Calculated properties

According to rev-vdW-DF2, Mo in place of one Ir atom in the top plane of the Ir(100) surface (remark: this method missed its lab check on pure metals; the real surface reconstructs, unlike this one) has an E<sub>f</sub>(Mo_Ir) with respect to solid Mo and Ir of -0.52 eV and an energy of the impurity at this site relative to the same kind of site 3.8 Å deep (negative means more stable here) of 0.45 eV. According to ωB97X-D3(BJ), gaseous Ir(C2H5)(EtCp)I has a permanent electric dipole moment (μ) of 5.77 D. According to ωB97M-V//ωB97X-D3(BJ), gaseous CH3C(CH2)(CH3)NHNH2 (remark: not checked against measurements) has an IE_ad (rearranged cation structure) of 4.64 eV. At the RPBE on r2SCAN geometries level, one impact of a neutral 35 eV Ar atom on NH<sub>2</sub>- and NH-containing a-Si<sub>3</sub>N<sub>4</sub> in a rearranged atomic configuration (incident along the normal, aimed at a point 0.1 Å from the middle of the widest gap between the top atoms, on a line that passes 1.87 Å from H 2.1 Å below the top and 0.54 Å from N 3.1 Å below the top, slab at 0 K, at the moment of the greatest force on the projectile) (remark: not checked against measurements; one trajectory, not a mean; a learned potential made the glass) shows an E<sub>pot</sub> − E<sub>pot</sub>(slab at rest, projectile at ∞) of 12.71 eV. According to optB88-vdW//rev-vdW-DF2, Co(CH3CH(CH2)NC(CH3)NCH(CH3)CH3)(iPr-amd) adsorbed on Co/Si-terminated CoSi(100) (iPr-amd: N,N'-diisopropylacetamidinate) (remark: the same calculation in rev-vdW-DF2 missed its lab check) has a formation energy relative to Co(s), CH<sub>4</sub>(g), NH<sub>3</sub>(g) and H<sub>2</sub>(g) of 10.55 eV. At the transition-state theory on rev-vdW-DF2//r2SCAN+rVV10 (no better than guessing on published processes) level, the initial uptake of MoCl5 after the inhibitor (dimethylamino)trimethylsilane (100 Pa; a full layer wherever it stays) on clean Mo(110) vs. amorphous TiO<sub>2</sub> with 4.1 OH/nm² (precursor partial pressure 10 Pa) (remark: this method missed its lab check on sticking probabilities; first steps on ideal surfaces, not a film's selectivity; one patch of a glass that a learned potential made; this approach missed its lab check on selectivity; uptake on Mo(110) may be too high; uptake on TiO2 may be too high) shows a log10 of the Mo(110)/TiO<sub>2</sub> uptake rate ratio at 550 °C of 8.5. At the RPBE + defect scattering theory level, off-center Cl on Ca's site in CaSi (Cmcm) (remark: not checked against measurements) shows a Δρ<sub>0</sub>,avg/c in the dilute limit of 57.1 μΩ cm per at.%. According to PBEsol on r2SCAN geometries, an Ir atom occupying an Ru site in amorphous Ru<sub>46</sub>W<sub>28</sub>N<sub>26</sub> (averaged over the different sites) (remark: not checked against measurements; a learned potential made the glass; some hops end in hardly any well; only 2 sites gave a value; sites were chosen for an easy hop of the host's atom) has a migration barrier into a neighboring Ru vacancy of 0.82 eV and a difference in vacancy-mediated diffusion activation energy from Ru self-diffusion, taken as barrier difference less vacancy binding energy of -0.09 eV.